We ran GFN1-xTB (tight binding) on arsenic on the sulfur site (next to 3 Nb) in MoNbSSe3 (P3m1, no. 156) (1 in 6) (remark: doubtful: it relaxed to a cell whose proportions differ from the given one's by over 8%) and found that its electronic DOS in a window of about ±0.4 eV centered on the Fermi energy is 0.596 states/eV per atom.